Calculated properties

## pseudomorphic Ni overlayer on Re(0001), overlayer coverage Θ = 1 monolayer
r²SCAN+rVV10 results
work function: 4.33 eV
shortest distance from the first layer to substrate Re: 2.54 Å
Bader charge per atom of the first layer: -0.10 e
magnitude of the top layer's Hirshfeld spin moment per atom: 0.70 μB
top layer's d-band centre relative to the Fermi level: -1.67 eV

## clean (0001)-oriented α-Al2O3 surface, surface O atom (bonded to 3 Al; 0.1 Å below the surface's top heavy atom; one of 21 alike)
PBEsol ΔSCF on r²SCAN+rVV10 geometries results
core-level O 1s binding energy (from the vacuum level, calibrated to one measured line): 535.60 eV
core-level O 1s binding-energy shift (relative to the substrate's own line): 0.14 eV

## an As dangling bond (backed by two Ga and one Al) near the interface of Al2O3 on As-terminated GaAs(001), 1.0 Å into the GaAs from interface 2, the lower As-terminated (001) face of GaAs against Al2O3, total charge 0, reaction: As• + H2 → As-H + H
r²SCAN + harmonic transition-state theory results
remark: one path at one site in one model; the released atom ends up bonded, not free; only H's modes are counted, with one too many at the saddle; no tunnelling; not checked against measurements
kinetic isotope effect on the forward rate, hydrogen over deuterium (at 125 °C): 2.0
kinetic isotope effect on the forward rate, hydrogen over deuterium (at 400 °C): 1.6

## the aqueous equilibrium [Ag(H2O)5]⁺ + C6H5N3 ⇌ [Ag(C6H5N3)(H2O)3]⁺ + 2 H2O, ligand, in any protonation state: benzotriazole
ωB97M-V/SMD//B3LYP-D4 with no outer waters results
remark: this method missed its lab check; the method's mean absolute error on like measurements is 8.1 log units; a structure keeps a stray imaginary mode
log10 of the binding constant at 25 °C: -1.0
standard Gibbs energy of reaction at 25 °C: 5.6 kJ/mol

## amorphous In-Ga-Zn oxide (In:Ga:Zn = 3:1:2), O atom (bonded to 2 In and 2 Ga; to 2 In and 1 Ga without the defect; 2.31 Å from the defect) at an O vacancy (charge +2; the missing O was bonded to 1 In, 2 Ga and 1 Zn; nearest metals Zn at 2.0 Å, In at 2.1 Å, Ga at 2.2 Å, Ga at 2.3 Å and In at 3.7 Å)
HSE06 on r²SCAN geometries results
remark: such values missed their lab check; a learned potential made the glass; includes a lasting rearrangement of the glass
quadrupole coupling C_Q of ¹⁷O: 5.11 MHz

## a Si dangling bond (backed by three N) near the interface of Si3N4 on the polar faces of GaN, 5.1 Å into the amorphous Si3N4 from interface 2, the N face, (000-1), of GaN against Si3N4, total charge 0, reaction: Si-H + HF → Si-F + H2
HSE06 + transition-state theory with a kT/h prefactor results
remark: one path at one site in one model; not checked against measurements
log10 of the zero-point-corrected forward rate per second (at 125 °C): -7.6
log10 of the zero-point-corrected forward rate per second (at 400 °C): 1.0
log10 of the zero-point-corrected reverse rate per second (at 125 °C): 4.6
log10 of the zero-point-corrected reverse rate per second (at 400 °C): 8.2

## gas-phase reaction e + MoOBr → MoO + Br⁺ + 2e
B2GP-PLYP-D3(BJ)//ωB97X-D3(BJ) results
remark: not checked against measurements
thermochemical threshold energy at 0 K: 15.88 eV

## Ru(0001) (clean surface), reaction Ru(EtCp)(NC4H4) → C11H12NRu* + H* (by C-H scission; Ru(EtCp)(NC4H4) = (ethylcyclopentadienyl)(pyrrolyl)ruthenium) at a full inhibitor layer of acetylacetone (enol) (bound by Hacac → C5H7O2* + ½ H2; 2.5 per nm²), slab cell with a surface area of 1.57 nm²
r²SCAN+rVV10 results
remark: a spectator ligand has slipped on or left its metal; an unconfirmed saddle; other bonds change too; the inhibitors move aside, over an unknown barrier
reacting C-H distance at the transition state: 1.45 Å
reacting H-Ru distance at the transition state: 1.68 Å
reacting C-Ru distance at the transition state: 2.13 Å